Simulation summary

OFR2 gives AlB2-type ScZn2 ((0001)-plane biaxial strain: -2%) a calculated electronic band gap of 0.0 eV.
r²SCAN predicts that Zr5Mo2 (space group I4/mmm) has a cell volume per atom of 21 Å3/atom.